Computed values

Compound	Symmetry	Case	Functional	Result
monoclinic Co4Ir2Ni3	C2/m	-	LDA	total magnetic moment per atom 0.3 Bohr magnetons per atom
NaAl2BiO6	R3	on the lattice of NaTi2BiO6	HSE	theoretical lowest direct bandgap 1.869 eV